{"formula": "YBiO3", "sg": "R3c, rhombohedral", "xc": "DFT (r2SCAN)", "lattice thermal conductivity κ_a at 300 K from r2SCAN BTE calculations [W/(m K)]": 3.36, "phonon thermal conductivity along b at 300 K from r²SCAN Boltzmann transport calculations [W/(m K)]": 3.36, "lattice thermal conductivity along the c axis at 300 K (BTE, r2SCAN) [W/(m K)]": 3.45, "MFP below which phonons contribute 50% of κ_lat at 300 K (r²SCAN, BTE) [nm]": 35.2, "average lattice thermal conductivity κ_L at 300 K without isotope scattering (Boltzmann transport equation, r2SCAN) [W/(m K)]": 3.39, "four-phonon scattering fraction for heat-carrying modes at 300 K from the Boltzmann transport equation with r2SCAN [%]": 13.0}
{"formula": "ZrSi2O6", "sg": "C2/c, monoclinic", "xc": "r2SCANh", "formation energy per atom [eV per atom]": -3.24}
{"formula": "CaCo2O4", "sg": "Pnma", "xc": "hybrid DFT (HSE06)", "theoretical energy gap [eV]": 3.56}
{"formula": "SiTe", "sg": "Cmc21", "xc": "optB86b-vdW", "magnetic moment per atom [μB/atom]": 0.00}
{"formula": "Li2ZnSiS4", "sg": "Pc, monoclinic", "xc": "DFT (r2SCAN)", "lattice thermal conductivity κ_a at 300 K from r2SCAN BTE calculations [W/(m K)]": 8.08, "phonon thermal conductivity along b at 300 K from r²SCAN Boltzmann transport calculations [W/(m K)]": 7.30, "lattice thermal conductivity along the c axis at 300 K (BTE, r2SCAN) [W/(m K)]": 7.32, "MFP below which phonons contribute 50% of κ_lat at 300 K (r²SCAN, BTE) [nm]": 128.6, "average lattice thermal conductivity κ_L at 300 K without isotope scattering (Boltzmann transport equation, r2SCAN) [W/(m K)]": 7.51, "four-phonon scattering fraction for heat-carrying modes at 300 K from the Boltzmann transport equation with r2SCAN [%]": 8.8}
{"formula": "body-centered tetragonal indium", "case": "(103) surface", "xc": "DFT (r2SCAN)", "electron work function [eV]": 3.97, "experiment": "In (tetragonal, I4/mmm): work function 4.12 eV"}
{"formula": "Ba2CuUO6", "sg": "I4/m, tetragonal", "case": "(112) surface", "xc": "DFT (r2SCAN)", "surface energy γ [J m-2]": 0.78}
{"formula": "FeCoP", "sg": "Pnma", "xc": "phonons alone in PBEsol, with the spins held in order, at 300 K", "phonon-limited electron mean free path at 300 K [nm]": 12.45, "ρ_ph(300 K) [μΩ cm]": 52.56}
{"formula": "Ag2ZnSiTe4", "sg": "I-42m, tetragonal", "xc": "AMSET without the carriers' screening of phonons (r2SCAN's bands fitted to HSE06's, with spin-orbit coupling)", "AMSET-calculated electron mobility μ_e at 300 K [cm²/(V s)]": 845, "AMSET-calculated power factor (PF) at 300 K, maximised over electron concentration [μW/(cm K²)]": 8.4, "AMSET-predicted Seebeck coefficient α at 300 K for 10¹⁹ cm⁻³ electron doping [uV/K]": -120, "zT_max (n-type, 300 K, assumed κ_lat)": 0.16, "AMSET electron mobility along the second-best axis at 300 K [cm²/(V s)]": 886, "electron POP scattering rate at 300 K (undoped crystal) [per ps]": 14.6}
{"formula": "MnZrO3", "sg": "R3c, rhombohedral", "xc": "r2SCAN, with HSE06's ε∞", "highest Γ-point phonon frequency including LO–TO splitting [cm^-1]": 729}
{"formula": "Al3BC3", "sg": "P6_3/mmc, hexagonal", "xc": "DFT (r2SCAN)", "magnetic moment per atom [μB/atom]": 0.00}
{"formula": "MgZn2N2", "sg": "P-3m1", "xc": "r2SCAN+rVV10", "volumetric mass density [g/cm3]": 5.65, "ΔE vs. competing phases [meV atom⁻¹]": 23, "atomization energy per atom [eV per atom]": 3.32}
{"formula": "SnSiTe2", "sg": "Pm", "xc": "r2SCAN+rVV10", "shear modulus [GPa]": 23, "Young's modulus (Y) [GPa]": 56}
{"formula": "Ag2GeS3", "sg": "P21/c", "xc": "DFT (r2SCAN)", "volumetric mass density [g/cm3]": 4.79, "ΔE vs. competing phases [meV atom⁻¹]": 11, "atomization energy per atom [eV per atom]": 3.37, "experiment": "Ag2GeS3 (orthorhombic, Cmc21): density 4.82 g/cm³ (experimental)"}
{"formula": "MgAg3In3", "sg": "R3m, rhombohedral", "xc": "DFT (r2SCAN)", "volumetric mass density [g/cm3]": 7.76, "ΔE vs. competing phases [meV atom⁻¹]": 47, "atomization energy per atom [eV per atom]": 2.57, "D(E_F) [per eV per atom]": 0.28}
{"formula": "KCuO", "sg": "I4/mmm, tetragonal", "xc": "r2SCAN+U", "volumetric mass density [g/cm3]": 3.36, "ΔE vs. competing phases [meV atom⁻¹]": -60, "experiment": "KCuO (KAgO type, I-4m2): density 3.27 g/cm³ (directly measured density)"}